cubic Hf4Os3Ir2Sb4 (P-43m) by PBE -> formation energy per atom -0.4 eV atom⁻¹
(AsH2Cl)(PH2Cl) (P1) by r²SCAN+D4 -> formation energy per atom -0.3 eV atom⁻¹
orthorhombic BaAlH5 (Pna2_1) by r2SCAN -> formation energy per atom -0.4 eV atom⁻¹
monoclinic RbAuS3 (C2/c) by r²SCAN+rVV10 -> formation energy per atom -0.5 eV atom⁻¹
trigonal Ba2OTe (P3_121) by HSE06 -> formation energy per atom -2.3 eV atom⁻¹
tetragonal Li5S3 (I4/mmm) by r2SCAN -> formation energy per atom -1.4 eV atom⁻¹
triclinic LaNi3Mn4O12 (P1) by r2SCAN -> formation energy per atom -2.0 eV atom⁻¹
hexagonal Zr3Co3Ga3H2 (P-62m) by r2SCAN -> formation energy per atom -0.5 eV atom⁻¹